We ran GGA-PBEsol on the (110) surface of Ru2Pt2NiAl5 [P4/mmm] (6.4 Å film) and found that its surface energy σ is 1.84 J/m2.
When a (0 1 0)-oriented Ga₆P₂As₃Sb surface [Cm] (film thickness 17.9 Å) is calculated with GGA-PBEsol, the ionization potential is 4.77 eV.
We ran PBEsol+D3(BJ) on the Cu_Cd defect (next to 4 Se) in Cd₄HgS₃Se₂ [Cm] (substituted fraction x = 1/12) (remark: doubtful) and found that its net spin magnetisation per cell is 0.423 μB and its highest spin moment of any atom is 0.117 μB.
We ran LDA on the C_P defect in CrPd₅P [P4/mmm] (substituted fraction x = 1/4) and found that its density of states N(E) averaged over approximately EF ± 0.4 eV is 0.701 states/eV per atom, its spin polarization ratio near the Fermi energy is 71.91 %, its net spin magnetisation per cell is 12.48 μB and its highest spin moment of any atom is 2.939 μB.
We ran HISS on a (112̄0)-oriented Zr₃NbN₄ surface [R3̄m] (film thickness 8.0 Å) and found that its calculated electronic band gap is 0.00 eV.
We ran HSE06 on ordered Mg₀.₅Zn₀.₅Ag [Fm3̄m] and found that its density of states N(E) averaged over approximately EF ± 0.2 eV is 0.227 states/eV per atom and its average band velocity magnitude at EF is 15.45 10⁵ m/s.
We ran r²SCAN on Hf5W [Cmmm] and found that its density is 14.09 g cm⁻³, its nearest-neighbor distance averaged over all atoms is 2.878 Å, its lattice parameter along the a axis is 4.901 Å, its unit-cell parameter b is 15.31 Å, its c is 3.380 Å and its average nearest-neighbor distance around Hf (CN = 12) is 3.154 Å.
We ran PET-OMat-S (machine-learned potential) on the V_Co[0] defect (site 1 of 2) in martensitic NbCo₂Sn (32-atom cell, μi = μi(pure element)) and found that its defect formation enthalpy ΔHf is 0.21 eV.